With a collision-limit estimate on ωB97M-V//PBE0-D3(BJ), we obtain for the gas-phase reaction MoCl5(OH) → MoCl5 + OH (remark: not checked against measurements) a log10(k∞,max/s⁻¹) at 200 °C of -0.7, a log10(k∞,max/s⁻¹) at 300 °C of 2.5 and a log10(k∞,max/s⁻¹) at 400 °C of 4.7.
With a collision-limit estimate on PBE0-D3(BJ), we obtain for the gas-phase reaction TiBr → Ti + Br (remark: not checked against measurements; a ground state's spin is unsure) a log10(k∞,max/s⁻¹) at 200 °C of -29.1, a log10(k∞,max/s⁻¹) at 300 °C of -21.5 and a log10(k∞,max/s⁻¹) at 400 °C of -16.1.
With a collision-limit estimate on ωB97M(2)//PBE0-D3(BJ), we obtain for the gas-phase reaction Co(CO)2(NO)(OH2) → Co(CO)(NO)(OH2) + CO (remark: not checked against measurements; the functionals disagree widely) a log10(k∞,max/s⁻¹) at 200 °C of -0.2, a log10(k∞,max/s⁻¹) at 300 °C of 3.0 and a log10(k∞,max/s⁻¹) at 400 °C of 5.2.
Calculations on the gas-phase reaction Co(thd)3 → Co(thd)2 + thd (thd: 2,2,6,6-tetramethyl-3,5-heptanedionato) with a collision-limit estimate on ωB97M-V//PBE0-D3(BJ) (remark: not checked against measurements; the functionals disagree widely) yield a log10(k∞,max/s⁻¹) at 200 °C of -0.8, a log10(k∞,max/s⁻¹) at 300 °C of 3.5 and a log10(k∞,max/s⁻¹) at 400 °C of 6.5.
With a collision-limit estimate on ωB97M-V//PBE0-D3(BJ), we obtain for the gas-phase reaction Sn(nPr)4 → Sn(nPr)3 + nPr (remark: not checked against measurements) a log10(k∞,max/s⁻¹) at 200 °C of -9.3, a log10(k∞,max/s⁻¹) at 300 °C of -3.8 and a log10(k∞,max/s⁻¹) at 400 °C of 0.0.
Calculations on the gas-phase reaction MgHCl → MgCl + H with a collision-limit estimate on ωB97M(2)//PBE0-D3(BJ) (remark: not checked against measurements) yield a log10(k∞,max/s⁻¹) at 200 °C of -14.8, a log10(k∞,max/s⁻¹) at 300 °C of -9.4 and a log10(k∞,max/s⁻¹) at 400 °C of -5.6.
Calculations on the gas-phase reaction Ru(chd)(CO)3 → Ru(chd)(CO)2 + CO (chd: 1,3-cyclohexadiene) with a collision-limit estimate on CCSD(T)//PBE0-D3(BJ) (remark: not checked against measurements) yield a log10(k∞,max/s⁻¹) at 200 °C of 0.6, a log10(k∞,max/s⁻¹) at 300 °C of 3.7 and a log10(k∞,max/s⁻¹) at 400 °C of 5.9.
With a collision-limit estimate on CCSD(T)//PBE0-D3(BJ), we obtain for the gas-phase reaction BCl → B + Cl (remark: not checked against measurements) a log10(k∞,max/s⁻¹) at 200 °C of -39.6, a log10(k∞,max/s⁻¹) at 300 °C of -29.9 and a log10(k∞,max/s⁻¹) at 400 °C of -23.2.